Computed values

(112̄0)-oriented 180° wall in LiNbO₃ (R3c), 180° Y wall under +1% basal-plane biaxial strain by r2SCAN+rVV10 -> wall width 2ξ of a tanh profile 2.6 Å
the 180° domain wall on (100) in tetragonal PbTiO3, at -2% biaxial strain across the polar axis by r²SCAN (remark: the same calculation in r2SCAN+rVV10 missed its lab check) -> wall width 2ξ of a tanh profile 2.1 Å
180-degree domain wall lying in the (100) plane of tetragonal KNbO₃, at -1% biaxial strain perpendicular to the polar axis by PBEsol (remark: the same calculation in r2SCAN+rVV10 missed its lab check) -> wall width 2ξ of a tanh profile 2.0 Å
(101̄0)-oriented 180° wall in LiTaO₃ (R3c), X-oriented 180° domain wall, biaxially strained by +3% transverse to the polar axis by PBEsol -> wall width 2ξ of a tanh profile 2.6 Å
180-degree domain wall lying in the (100) plane of tetragonal BaTiO₃, at -1.5% biaxial strain perpendicular to the polar axis by r²SCAN (remark: the same calculation in r2SCAN+rVV10 missed its lab check) -> wall width 2ξ of a tanh profile 2.2 Å